First-principles data

| crystal | system | functional | remark | Ta 4f7/2 core-level shift with respect to the substrate line [eV] |
|---|---|---|---|---|
| clean c-TaN(100) with a distorted structure | surface Ta atom (bonded to 5 N, and to C of the adsorbate; 0.6 Å below the adsorbate-free surface's top heavy atom; one of 3 alike) beside intact adsorbed hexafluorobutadiene, coverage 0.65 × 10¹⁴ cm⁻² | RPBE ΔSCF on r²SCAN+rVV10 geometries | its lab check passed, but had no case like this; the thin slab distorts; the surface is metastable, as it has a lower form; the slab is probably too thin, so it may be 0.4 eV off; at best metastable, as a reacted form is lower | -0.32 |